monoclinic zirconium oxide (#14), Ba_{Zr} defect, charge -1, spin 1/2, about C1 symmetry, nucleus: Zr with 7 O at 2.01 to 2.74 Å, 2.74 Å from the atom with the most spin by r2SCAN on HSE06 geometries (remark: this charge is never the stable one) -> quadrupole coupling eQVzz/h of ⁹¹Zr 30.7 MHz, net spin on the atom (in its Voronoi cell) -0.011 electrons